First-principles data

Within PBE0-D3(BJ) on r2SCAN+rVV10 geometries, the reaction Al-O + NH3 → Al-NH2 + H-O of one molecule with one Al-O bond in vitreous HfAl$_{2}$O$_{5}$ (at one 1.8 Å bond picked for a low transition state, with the attacked Al bonded to 4 O, and the leaving O to 3 Al at angles of 120° and 131° to the bond) (remark: a learned potential made the glass) is found to have a theoretical gap of the cell at Γ (before the molecule comes) of 6.58 eV, a theoretical gap of the cell at Γ (with the molecule beside it, before it reacts) of 6.67 eV, a theoretical gap of the cell at Γ (at the transition state) of 6.67 eV and a theoretical gap of the cell at Γ (in the product) of 6.80 eV.
The reaction Si-O + H2O → Si-OH + H-O of one molecule with one Si-O bond in amorphous SiOₓ with x = 1.75 (modelled as Si40O70) (at one 1.62 Å bond picked as typical, with the attacked Si bonded to 4 O, and the leaving O to 2 Si at an angle of 125° to the bond) was studied in PBE0-D3(BJ) on r2SCAN+rVV10 geometries (remark: the glass is a bond-switching model; the highest of 2 saddles), where its theoretical gap of the cell at Γ (at the transition state) equals 6.71 eV.
Within r2SCAN+rVV10, the reaction Si-N + HF → Si-F + H-N of one molecule with one Si-N bond in hydrogenated amorphous silicon nitride (SiN:H) with 20% H (modelled as Si44N62H26) (at one 1.76 Å bond picked as typical, with the attacked Si bonded to 4 N, and the leaving N to 3 Si at angles of 120° and 122° to the bond) (remark: the glass is a bond-switching model) is found to have a theoretical gap of the cell at Γ (before the molecule comes) of 4.42 eV and a theoretical gap of the cell at Γ (with the molecule beside it, before it reacts) of 4.37 eV.
The reaction B-N + NH3 → B-NH2 + H-N of one molecule with one B-N bond in H-containing amorphous SiBCN (8 at.% H, simulated as Si$_{28}$B$_{24}$N$_{54}$C$_{8}$H$_{10}$) (at one 1.46 Å bond picked for a low transition state, with the attacked B bonded to 1 N and 2 C, and the leaving N to 1 B and 2 Si at angles of 98° and 130° to the bond) was studied in PBE0-D3(BJ) on r2SCAN+rVV10 geometries (remark: the glass is a bond-switching model; this glass's gap and easiest reactions may be those of defects; the attacked bond doesn't fully break), where its theoretical gap of the cell at Γ (at the transition state) equals 3.71 eV and its theoretical gap of the cell at Γ (in the product) equals 3.68 eV.